Calculated properties

According to GGA-PBEsol, Co2PdNi (P-6m2, No. 187) has a total magnetic moment per atom of 1.14 Bohr magnetons per atom.
At the GGA-PBEsol level, the (001) Co8In surface (I4/mmm, No. 139) (5.3 Å film) shows a total magnetic moment per atom of 1.50 Bohr magnetons per atom.
According to r²SCAN, the (100) Cs2MoOCl5 surface (I4mm, No. 107) (3.6 Å film) has a total magnetic moment per atom of 0.11 Bohr magnetons per atom.
At the LDA level, the (010) MnFe3Co2 surface (Cmmm, No. 65) (6.0 Å film) shows a total magnetic moment per atom of 1.95 Bohr magnetons per atom.
At the r²SCAN level, a (001) film of Co5Ni2 (about 11 Å thick ({210} on the underlying cubic axes)) shows a total magnetic moment per atom of 1.55 Bohr magnetons per atom.
At the HSE06 level, the (100) zircon-type EuCrO4 surface (10.9 Å film) shows a total magnetic moment per atom of 1.17 Bohr magnetons per atom.
At the r²SCAN+rVV10 level, the (110) Sc3Co2Pd surface (P4/mmm, No. 123) (4.4 Å film) shows a total magnetic moment per atom of 0.21 Bohr magnetons per atom.
At the GGA-PBEsol level, Mn4PdNi5 (Pmmm) shows a total magnetic moment per atom of 1.68 Bohr magnetons per atom.
According to HSE06, CrMn3Te8 (R-3m, No. 166) has a total magnetic moment per atom of 0.98 Bohr magnetons per atom.
At the r²SCAN level, a (100) film of Pd4AgSn (about 8 Å thick (on the ordered crystal's own axes), with Ni for the outermost Pd) shows a total magnetic moment per atom of 0.25 Bohr magnetons per atom.
At the GGA-PBEsol level, the (11-20) Co3Pd2Ni3 surface (R3m, No. 160) (6.4 Å film) shows a total magnetic moment per atom of 1.03 Bohr magnetons per atom.
At the GGA-PBEsol level, the (101) PrFe2Si2 surface (I4/mmm, No. 139) (3.6 Å film) shows a total magnetic moment per atom of 0.14 Bohr magnetons per atom.